First-principles data

C15 ZrMo2 (space group Fd-3m); DFT-PBEsol; DOS within ~0.4 eV of E$_{F}$ 0.620 states/eV per atom
Heusler MnCo2Si (space group Fm-3m); DFT (r2SCAN); DOS within ~0.4 eV of E$_{F}$ 0.269 states/eV per atom; spin polarisation in the vicinity of the Fermi level 95.92 %; largest on-site spin moment 3.021 Bohr magnetons; vs observed: ordered moment 3.57 μB (Heusler, for Mn)
trigonal InGaSb$_{2}$ (space group P3m1); WC; DOS within ~0.4 eV of E$_{F}$ 0.057 states/eV per atom
orthorhombic MoWC (space group Pna2$_{1}$); optB88-vdW; DOS within ~0.4 eV of E$_{F}$ 0.533 states/eV per atom
orthorhombic NbHf$_{4}$C$_{3}$N$_{2}$ (space group Imm2); DFT-PBEsol; DOS within ~0.4 eV of E$_{F}$ 0.261 states/eV per atom
TaNb3As2P2 (space group Pmm2); DFT-PBE; DOS within ~0.4 eV of E$_{F}$ 0.238 states/eV per atom
hexagonal TaC (space group P6$_{3}$mc), boron substituting for carbon ($\mathrm{B_{C}}$) (site 1 of 2), 1 in 16; DFT (r2SCAN); DOS within ~0.4 eV of E$_{F}$ 0.327 states/eV per atom
trigonal Ta$_{6}$CN$_{2}$ (space group P-31m), neutral tantalum vacancy defect ($\mathrm{Vac_{Ta}}$), 27-atom cell; DFT (r2SCAN); DOS within ~0.4 eV of E$_{F}$ 0.346 states/eV per atom
TiMoCo6 (space group P-6m2), neutral Co vacancy (site 1 of 2), 24-atom cell; DFT-PBE; DOS within ~0.4 eV of E$_{F}$ 1.175 states/eV per atom; spin polarisation in the vicinity of the Fermi level -11.91 %; total spin moment per cell 4.12 Bohr magnetons; largest on-site spin moment 0.532 Bohr magnetons
orthorhombic MoNb$_{2}$Si$_{6}$ (space group C222), neutral silicon vacancy defect ($\mathrm{Vac_{Si}}$) (next to 3 Mo, 2 Nb and 9 Si), 36-atom cell; optB88-vdW; DOS within ~0.4 eV of E$_{F}$ 0.353 states/eV per atom
hexagonal WN (space group P6$_{3}$mc), neutral nitrogen vacancy defect ($\mathrm{Vac_{N}}$), 36-atom cell; DFT (r2SCAN); DOS within ~0.4 eV of E$_{F}$ 0.650 states/eV per atom
hexagonal MoNbS$_{2}$Se$_{2}$ (space group P-6m2), neutral molybdenum vacancy defect ($\mathrm{Vac_{Mo}}$), 24-atom cell; DFT-PBE; DOS within ~0.4 eV of E$_{F}$ 0.706 states/eV per atom
auricupride (Cu$_{3}$Au); DFT-PBEsol; DOS within ~0.4 eV of E$_{F}$ 0.289 states/eV per atom
Ta3Nb3Ga4 (space group Amm2), Sn substituting for Ga (site 1 of 3), 25% Sn; DFT (r2SCAN); DOS within ~0.4 eV of E$_{F}$ 0.349 states/eV per atom
spinel Co$_{2}$NiS$_{4}$; DFT (r2SCAN); DOS within ~0.4 eV of E$_{F}$ 0.533 states/eV per atom
monoclinic NiPt$_{2}$CoSi$_{4}$ (space group Pm), aluminum substituting for nickel ($\mathrm{Al_{Ni}}$), 1 in 4; DFT-PBE; DOS within ~0.4 eV of E$_{F}$ 0.321 states/eV per atom